Task: estimate the DFT-PBE result for Co4Ni2PtCu5 [Pmm2].
Answer: volume 11.9 Å³/atom

Task: estimate the DFT (LDA) result for orthorhombic lead sulfite [Pnma].
Answer: calculated band gap 3.56 eV

Task: estimate the DFT-PBEsol result for a neutral oxygen vacancy (V(O)) in tetragonal Cl2 Cu1 H4 O4 Pb2 [P4mm] (simulation box of 26 atoms) (remark: doubtful).
Answer: net spin moment of the cell 2 μB and largest spin moment on one atom 0.601 μB

Q: What does PBE+D3 give for cubic Cd4 S1 Se3 [P-43m]?
A: The calculated band gap is 0.69 eV.

Task: estimate the DFT-PBEsol result for a neutral antimony vacancy (V(Sb)) (next to 1 Al and 3 Ga) in trigonal Al1 Ga1 Sb2 [P3m1] (simulation box of 36 atoms) (remark: doubtful).
Answer: net spin moment of the cell 0.219 μB and largest spin moment on one atom 0.016 μB

Q: What does DFT-r2SCAN give for the (100) facet of tetragonal Bi1 Sn1 [I-4m2] (film thickness 9.3 Å)?
A: The work function is 4.23 eV.

Task: estimate the DFT (LDA) result for the (11-20) facet of trigonal Mg1 S1 Se1 Zn1 [P3m1] (film thickness 8.1 Å).
Answer: electron affinity 3.67 eV

Task: estimate the DFT-r2SCAN result for manganese replacing zinc (Mn(Zn)) in trigonal Cd1 Hg1 S3 Zn1 [P3m1] (biaxially strained by +2% in the ordered crystal's own (0001) plane, 1 out of 4) (remark: doubtful: it includes the strain energy of another functional's geometry).
Answer: substitution energy -0.44 eV

Q: What does DFT-r2SCAN give for monoclinic Ge2 S2 Sb2 Se2 Te1 [Cm] (remark: doubtful: it includes the strain energy of another functional's geometry)?
A: The energy of formation is -0.14 eV/atom.

Q: What does DFT-PBE give for the (11-20) facet of rhombohedral Ge2 Pb1 Si1 [R3m] (film thickness 8.3 Å) (remark: doubtful)?
A: The density of states within about 0.2 eV of the Fermi level is 0.216 states/eV per atom.

Q: What does DFT-PBE give for Ag [Fm-3m]?
A: The bulk modulus is 91 GPa.
In the lab, Ag (Fm-3m) shows a bulk modulus of 101 GPa (fcc, 298 K).

Task: estimate the DFT-HSE06 result for the (11-20) facet of trigonal Ge2 Se1 Sn1 Te2 [P3m1] (film thickness 8.5 Å).
Answer: ionization energy 5.09 eV